formula & symmetry & method & remark & ΔE_mix vs. Im-3m LiBa4Bi3O12 and Im-3m LiSr4Bi3O12 [meV per atom] \\
\hline
LiBaSr3Bi3O12 & R-3m & r2SCAN0 & doubtful: it includes the strain energy of another functional's geometry & 0.824 \\